Crystal & Space group & Theory & Small-sphere absorption in water over the 400–700 nm range [μm²/μm³] & Small-sphere absorption in water over the 700–1350 nm range [μm²/μm³] \\
\hline
Ga$_{2}$MnV & No. 123 & DFT-r2SCAN & 13 & 7.0 \\
Hf2Pd2In & P4/mbm & DFT-r2SCAN & 15 & 4.3 \\
CaMg3Zn & P21/m & DFT-r2SCAN & 16 & 3.3 \\
SnIn$_{4}$ & No. 12 & DFT-r2SCAN & 4.4 & 1.3 \\